Calculated properties

compound; space group; case; measured; method; surface energy per unit area [J/m2]
β-silicon nitride; P63/m; (0001)-oriented surface, 7.3 Å slab; Si3N4 (phase not stated): mean surface energy 1.8 J/m² (clean powder); PET-MAD-S 1.6 (machine-learned potential); 3.00
tetragonal zirconium dioxide; -; (100)-oriented surface, 3.6 Å slab; ZrO2 (tetragonal, P42/nmc): mean surface energy 0.9 J/m² (powder, nanostructure, surface enthalpy, nanocrystalline, area from XRD crystallite size, oxide melt solution calorimetry); vdW-DF; 0.96